- slab model of the tetragonal HfO<sub>2</sub> (001) surface (P42/nmc, free-standing, 4 cation layers), hkl in the 3.6 × 3.6 × 5.2 Å cell setting, O → 2 F substitution at a coverage of 2 per 25 Å² on each surface: HSE06 on r2SCAN+rVV10 geometries (remark: not checked against measurements; the film left that phase as it relaxed, and what it became depends on the search; the k-mesh can miss a band edge) electron affinity referenced to the mean vacuum level of the two surfaces 2.65 eV
- slab model of the tetragonal Hf<sub>0.5</sub>Zr<sub>0.5</sub>O<sub>2</sub> (110) surface (P42/nmc, free-standing, 12 cation layers), Miller indices referred to a 3.6 × 3.6 × 5.2 Å cell, alternating Hf and Zr planes, clean surface: one-shot HSE06 on r2SCAN+rVV10 orbitals and geometries (remark: not checked against measurements; it may have no barrier to the lower form; only metastable; the k-mesh can miss a band edge) electron affinity E<sub>vac</sub> − E<sub>C</sub> (bulk E<sub>C</sub>, avg. of both faces) 2.63 eV